Simulation summary

Within GGA-PBEsol, BaIrSbO<sub>6</sub> (P312, no. 149) is found to have a formation energy of -1.60 eV per atom.
Within GGA-PBEsol, HfSc2MnRu2 (I4/mmm) is found to have a formation energy of -0.41 eV per atom.
Within PET-MAD-S 1.6 (machine-learned potential), Ba8Mg (I4/mmm) is found to have a formation energy of 0.02 eV per atom.
Zr<sub>4</sub>IrPtNi<sub>2</sub>Ge<sub>8</sub> (Cm, no. 8) was studied in GGA-PBEsol, where its formation energy equals -0.52 eV per atom.
Within WC, MnCo<sub>6</sub>P<sub>4</sub> (P-6m2, no. 187) (remark: doubtful: it includes the strain energy of another functional's geometry) is found to have a formation energy of -0.62 eV per atom.
BaPdCuSi (R3m, no. 160) was studied in r²SCAN, where its formation energy equals -0.51 eV per atom.
Within MS1, HfZrS<sub>2</sub>Se<sub>2</sub> (P2<sub>1</sub>/m, no. 11) (remark: doubtful: it includes the strain energy of another functional's geometry) is found to have a formation energy of -1.51 eV per atom.
Within r²SCAN, CaAuGa (C2/m) is found to have a formation energy of -0.74 eV per atom.
Within PET-OMAD-S+D3(BJ) (machine-learned potential), Mo3S2Se3Te (Cm) is found to have a formation energy of -0.75 eV per atom.
BaCaAg<sub>2</sub>Zn<sub>2</sub> (P-3m1, no. 164) was studied in GAM (remark: doubtful: it includes the strain energy of another functional's geometry), where its formation energy equals 0.02 eV per atom.
Within DFT-LDA, Zr<sub>4</sub>Ni<sub>4</sub>LiAg (P4/m, no. 83) (remark: doubtful: it includes the strain energy of another functional's geometry) is found to have a formation energy of -0.35 eV per atom.
NbCo3NiAg (R3m) was studied in DFT-LDA, where its formation energy equals -0.08 eV per atom.
Mg2ScPd (F-43m) was studied in GGA-PBEsol, where its formation energy equals -0.39 eV per atom.
Within GGA-PBEsol, CsKAs3 (Fmmm) is found to have a formation energy of -0.40 eV per atom.
AsP3 (Cm) was studied in DFT-LDA (remark: doubtful: it includes the strain energy of another functional's geometry), where its formation energy equals 0.10 eV per atom.
Within DFT-LDA, PtTe (P4<sub>2</sub>/mmc, no. 131) (remark: doubtful: it includes the strain energy of another functional's geometry) is found to have a formation energy of -0.15 eV per atom.
Within r2SCAN+SOC, TaW<sub>5</sub>Au<sub>2</sub> (P-4m2, no. 115) (remark: doubtful: it includes the strain energy of another functional's geometry) is found to have a formation energy of 0.29 eV per atom.
Within SCAN, Pt<sub>2</sub>Cu<sub>3</sub> (P4/mmm, no. 123) (remark: doubtful: it includes the strain energy of another functional's geometry) is found to have a formation energy of -0.15 eV per atom.
spinel MgGa2O4 (Fd-3m) was studied in RPA@r2SCAN, where its formation energy equals -2.44 eV per atom.
Within r²SCAN, Zn8S6TeSe (Pm) is found to have a formation energy of -0.88 eV per atom.
Within PET-OMat-S+D3(BJ) (machine-learned potential), Ag<sub>3</sub>TaSSe<sub>3</sub> (R3m, no. 160) is found to have a formation energy of -0.34 eV per atom.
Ge<sub>2</sub>SbPTe<sub>6</sub> (Pm, no. 6) was studied in MACE-MPA-0 (machine-learned potential) (remark: doubtful: it includes the strain energy of another functional's geometry), where its formation energy equals -0.02 eV per atom.
Within HSE06+D3(BJ), a 2D form of HfNbS<sub>2</sub>Te<sub>2</sub> (P2/m, no. 10) (1L) (remark: doubtful: it includes the strain energy of another functional's geometry) is found to have a formation energy of -0.93 eV per atom.
La<sub>3</sub>LuW<sub>6</sub>O<sub>24</sub> (P1, no. 1) was studied in GGA-PBEsol, where its formation energy equals -2.68 eV per atom.